Computed values

AlGa2PSb2 (#156)
functional: DFT (PBE)
average DOS within approximately ±0.2 eV of the Fermi level: 0.040 states/eV per atom

marcasite-type osmium diphosphide(010) (#58), slab thickness = 17.7 Å
functional: DFT (PBEsol)
ionisation energy: 5.5 eV

ordered PtGe0.5Si0.5, (100) thin film, ~8 Å thick ({110} of the parent tetragonal lattice), outermost Ge replaced by Sn
functional: DFT (LDA)
average DOS within approximately ±0.2 eV of the Fermi level: 0.360 states/eV per atom

fluorite-type cobalt disilicide(110), slab thickness = 3.8 Å
functional: DFT (PBEsol)
average DOS within approximately ±0.2 eV of the Fermi level: 0.613 states/eV per atom

ordered Cd0.25Hg0.25Zn0.5S (#156)
functional: PET-OMat-S (machine-learned potential)
remark: without LO-TO splitting
highest-frequency Γ mode without LO–TO splitting: 319 cm^-1

Mg2PbP2 (P-4m2)
functional: DFT (PBE)
average DOS within approximately ±0.4 eV of the Fermi level: 0.408 states/eV per atom

NaCuO2 (sodium cuprate(III)) (#63), neutral O vacancy, calculated in a cell of 32 atoms
functional: PBE+D4
theoretical largest spacing between adjacent energy levels near the Fermi level: 0.543 eV
theoretical energy gap between occupied and unoccupied states: 0.543 eV

CdZrO3 (cadmium zirconate) (#155)
functional: DFT (PBE)
single-crystal elastic constant C33: 185.5 GPa
single-crystal elastic constant C44: 34.54 GPa
Poisson's ratio (Hill): 0.369
v_L (polycrystal): 5.499 km s⁻¹
polycrystalline transverse sound velocity: 2.502 km s⁻¹
Debye temperature (elastic): 350.6 K

ordered Mg0.25Cd0.75(111) (#221), slab thickness = 5.1 Å
functional: PBE+D3(BJ)
remark: doubtful: it includes the strain energy of another functional's geometry
surface energy per unit area: 0.7 J/m2

Nb2PbSrO6 (#123), Bi dopant on a Pb site, site fraction 1/4
functional: SevenNet-0 (machine-learned potential)
ΔE_sub: 1.4 eV

Sn3Ge3Si4 (Cm), neutral Si-on-Ge antisite (next to 1 Ge and 3 Si), 30-atom cell
functional: DFT (PBEsol)
theoretical energy gap between occupied and unoccupied states: 0.000 eV

AuZr2 (#139), Cd dopant on an Au site, site fraction 1/9
functional: DFT (r2SCAN)
average DOS within approximately ±0.4 eV of the Fermi level: 0.635 states/eV per atom